Calculated properties

otherwise H-passivated (110) surface of Si, band of the Si-H stretch of SiH bonded to Ge and two Si (one mode per cell) at the reacting site before the step SiH2Cl* → SiH* + HCl(g) (at two bonded surface atoms (Ge-SiH2Cl and Ge-H)), 1.3 nm² cell by DFT (PBEsol) (remark: not checked against measurements) → infrared intensity (per cell, field normal to the surface) 4.2 km/mol
β-Si3N4(0001) with 6.0 NH2 and 6.0 NH per nm², band of the rock of NH2 bonded to Si (the higher in wavenumber of 2 such; 5 modes per cell) at the reacting site after the step N-MoF5* + N2H4 → N-MoF4(NHNH2)* + HF (earlier: MoF6 binds at N-H and loses F as HF; one surface proton had also moved), 1.5 nm² cell by r2SCAN+rVV10 (remark: not checked against measurements; the product may have lower forms; less sure, as it couples to atoms that were held) → infrared intensity (per cell, field normal to the surface) 13 km/mol
amorphous SiO2 with 4.1 OH per nm², band of the O-H stretch of hydrogen-bonded OH bonded to Si (the lower in wavenumber of 2 such; one mode per cell) at the reacting site before the step O-H* + O-SiCl3* → (O)2SiCl2* + HCl (earlier: SiCl4 binds at O-H and loses Cl as HCl), 1.5 nm² cell by rev-vdW-DF2 (remark: not checked against measurements; one small patch, and a learned potential made the glass) → infrared intensity (per cell, field normal to the surface) 0.2 km/mol
hydroxylated (001) face of monoclinic-phase HfO₂ with bridge-bonded OH at an areal density of 7.6 nm⁻², band of the skeletal bend at OH bonded to two Hf (mixed with the antisymmetric Hf-O stretch of OH bonded to two Hf; bend of OH bonded to two Hf; one mode per cell) at the reacting site before the step O-H* + HfCl4 → O-HfCl3* + HCl, 1.1 nm² cell by DFT (PBEsol) (remark: not checked against measurements; less sure, as it couples to atoms that were held) → infrared intensity (per cell, field normal to the surface) 4.8 km/mol
hydroxylated α-Al₂O₃(1-102) surface with 4.1 terminal and 4.1 bridging OH groups per nm², band of the O-H stretch of OH bonded to Al (5 modes per cell), 1.2 nm² cell by DFT (PBEsol) (remark: not checked against measurements; rough, from few k-points) → infrared intensity (per cell, summed over both in-plane directions) 34 km/mol
hydroxyl-terminated bixbyite Y₂O₃(111) with 3.1 bridging OH groups per square nanometer, band of the bend of OH bonded to three Y (the higher in wavenumber of 2 such; 6 modes per cell), 1.9 nm² cell by rev-vdW-DF2 (remark: not checked against measurements) → infrared intensity (per cell, field normal to the surface) 8.2 km/mol
clean AlAs(110), band of the antisymmetric C-H stretch of CH3 bonded to C (6 modes per cell) at the reacting site after the step AsH2C(CH3)3(g) → AsHC(CH3)3* + H* (at two bonded surface atoms (bare Al and bare As)), 1.4 nm² cell by rev-vdW-DF2 (remark: not checked against measurements; the product may have lower forms) → infrared intensity (per cell, field normal to the surface) 44 km/mol
ZnO(10-10) (wurtzite, hydroxylated, terminal OH 3.0/nm², bridging OH 3.0/nm², H₂O 3.0/nm²), band of the Zn-O stretch of OH2 bonded to Zn (mixed with the skeletal bend at Zn bonded to four O; 4 modes per cell), 1.3 nm² cell by r2SCAN+rVV10 (remark: not checked against measurements) → infrared intensity (per cell, field normal to the surface) 24 km/mol
OH/H₂O-terminated GaN(0001) (3:1 ratio, all surface Ga atoms capped), band of the scissor of OH2 bonded to Ga (the lower in wavenumber of 2 such; 2 modes per cell), 1.0 nm² cell by r2SCAN+rVV10 (remark: not checked against measurements; the slab has an unscreened polarization field) → infrared intensity (per cell, field normal to the surface) 18 km/mol
H-passivated 4H-SiC(0001) with one H per top-layer Si atom, band of the Si-H stretch of SiH bonded to three C (5 modes per cell) at the reacting site before the step Si-H* + MoO2Cl2 → Si-MoO2Cl* + HCl, 1.0 nm² cell by rev-vdW-DF2 (remark: not checked against measurements) → infrared intensity (per cell, field normal to the surface) 74 km/mol
(2×1)-reconstructed Ge(100) surface with each dimer capped by one OH and one H and all OH on the same side of the row, band of the symmetric N-C stretch of CH3 bonded to N (mixed with the rock of CH3 bonded to N; 3 modes per cell) at the reacting site after the step O-H* + Hf(NMe2)4 → O-Hf(NMe2)3* + HNMe2, 1.3 nm² cell by rev-vdW-DF2 (remark: not checked against measurements; the product may have lower forms) → infrared intensity (per cell, field normal to the surface) 7.6 km/mol
bare Ru(0001), band of the bend of OH bonded to three Ru (2 modes per cell) at the reacting site after the step H2O → OH* + H* (H2O dissociates at a bond to H), 1.0 nm² cell by r2SCAN+rVV10 (remark: not checked against measurements; the product may have lower forms) → infrared intensity (per cell, field normal to the surface) 0.0 km/mol
saturated AlN(10-10) with one Al–NH₂ bond per topmost Al and one N–H bond per topmost N, band of the rock of NH2 bonded to Al (6 modes per cell), 0.9 nm² cell by r2SCAN+rVV10 (remark: not checked against measurements) → infrared intensity (per cell, field normal to the surface) 17 km/mol